Q: What does rVV10 give for an I atom occupying a S lattice site (site 3 of 8) in trigonal NbSn3S8 [P3m1, no. 156] (1/24 substitution)?
A: The density of states within about 0.4 eV of the Fermi energy is 0.333 states/eV per atom.

Q: What does rev-vdW-DF2 give for a neutral Ti-on-Nb antisite (next to 4 Nb and 10 Ti) in Ti5Nb5Mo2 [C2/m] (36-atom cell)?
A: The density of states within about 0.4 eV of the Fermi energy is 1.473 states/eV per atom.

Q: What does TM give for triclinic CaLa2RhS4O2 [P-1, no. 2]?
A: The density of states within about 0.4 eV of the Fermi energy is 0.369 states/eV per atom.

Q: What does r2SCAN+SOC give for an As atom occupying a Si lattice site (next to 3 Pd, 1 Si and 5 Ti) in monoclinic Ti2PdSi2 [C2/m, no. 12] (1/12 substitution)?
A: The density of states within about 0.4 eV of the Fermi energy is 0.575 states/eV per atom.

Task: estimate the HSE06 result for a Ca atom occupying an Y lattice site in monoclinic YRuCu [C2/m, no. 12] (1/12 substitution).
Answer: density of states within about 0.4 eV of the Fermi energy 0.433 states/eV per atom

Q: What does SOGGA give for a Si atom occupying a C lattice site (site 2 of 2) in rhombohedral TiMoC2 [R3m, no. 160] (3.85% Si doping)?
A: The density of states within about 0.4 eV of the Fermi energy is 0.123 states/eV per atom.

Q: What does r2SCAN give for a Mo atom occupying a Ru lattice site in tetragonal Ti4RuNi3 [P4/mmm, no. 123] (1/4 substitution)?
A: The density of states within about 0.4 eV of the Fermi energy is 1.118 states/eV per atom.

Q: What does r2SCAN give for Cu3SbS4 [P-43m]?
A: The density of states within about 0.4 eV of the Fermi energy is 0.306 states/eV per atom.

Q: What does r2SCAN+SOC give for a Hf atom occupying a Pd lattice site in delafossite PdCoO2 [R-3m, no. 166] (1/7 substitution)?
A: The density of states within about 0.4 eV of the Fermi energy is 0.209 states/eV per atom.

Q: What does PBEsol give for trigonal Fe6Co5Ni [P-3m1, no. 164]?
A: The density of states within about 0.4 eV of the Fermi energy is 0.954 states/eV per atom, the spin polarisation of the electronic states near the Fermi level is -66.97 % and the max. atomic spin moment ms is 2.753 μ_B.

Q: What does r2SCAN-L give for InBi [P2/m]?
A: The density of states within about 0.4 eV of the Fermi energy is 0.520 states/eV per atom.

Q: What does BEEF-vdW give for Au substituting for Pd (next to 6 Ag, 2 In and 3 Ni) in PdNiAgIn2 [P3m1] (1 in 6)?
A: The density of states within about 0.4 eV of the Fermi energy is 0.472 states/eV per atom.

Q: What does PBEsol give for hexagonal TiCoSi [P-62m, no. 189]?
A: The density of states within about 0.4 eV of the Fermi energy is 0.707 states/eV per atom.

Q: What does optB86b-vdW give for a W atom occupying a vanadium lattice site (site 1 of 2) in rhombohedral TiTaV2O6 [R3, no. 146] (1/8 substitution)?
A: The density of states within about 0.4 eV of the Fermi energy is 0.528 states/eV per atom, the spin polarisation of the electronic states near the Fermi level is 27.18 %, the net spin magnetization integrated over the cell is 16.37 μ_B and the max. atomic spin moment ms is 2.059 μ_B.

Task: estimate the r2SCAN+SOC result for a neutral Ag vacancy defect (site 4 of 7) in orthorhombic AuAg12Sn3 [Amm2, no. 38] (cell size N_atoms = 32).
Answer: density of states within about 0.4 eV of the Fermi energy 0.287 states/eV per atom

Task: estimate the SG4 result for a neutral Cu vacancy (site 7 of 7) in RhAuCu14 [Amm2] (48-atom cell).
Answer: density of states within about 0.4 eV of the Fermi energy 0.404 states/eV per atom

Task: estimate the HSE12s result for orthorhombic Ca6Pd5Ag [Cmmm, no. 65].
Answer: density of states within about 0.4 eV of the Fermi energy 0.295 states/eV per atom

Q: What does r2SCAN-L give for a neutral Mn vacancy defect in tetragonal Ta2Mn [I4/mmm, no. 139] (cell size N_atoms = 27)?
A: The density of states within about 0.4 eV of the Fermi energy is 0.493 states/eV per atom.

Q: What does r2SCAN give for TaIr [Pmma]?
A: The density of states within about 0.4 eV of the Fermi energy is 0.731 states/eV per atom.

Task: estimate the LDA result for a neutral Ir-on-Pu antisite defect in cubic Laves phase PuIr2 (cell size N_atoms = 24).
Answer: density of states within about 0.4 eV of the Fermi energy 2.036 states/eV per atom, spin polarisation of the electronic states near the Fermi level 66.47 %, net spin magnetization integrated over the cell 30.8 μ_B and max. atomic spin moment ms 4.589 μ_B

Task: estimate the r2SCAN+SOC result for a neutral P interstitial in BaPdP [P213] (24-atom cell).
Answer: density of states within about 0.4 eV of the Fermi energy 0.405 states/eV per atom

Task: estimate the SOGGA result for a neutral In vacancy (site 3 of 5) in La2CuIn7 [P4mm] (30-atom cell).
Answer: density of states within about 0.4 eV of the Fermi energy 0.411 states/eV per atom

Q: What does mBEEF give for Bi substituting for Sn in Cu2Sn [P4/nmm] (1 in 8)?
A: The density of states within about 0.4 eV of the Fermi energy is 0.307 states/eV per atom.

Task: estimate the HSE06 result for a neutral Ti vacancy defect (next to 6 Ga, 2 Ti and 4 Zn) in monoclinic Ti5Zn2Ga5 [C2/m, no. 12] (cell size N_atoms = 36).
Answer: density of states within about 0.4 eV of the Fermi energy 0.419 states/eV per atom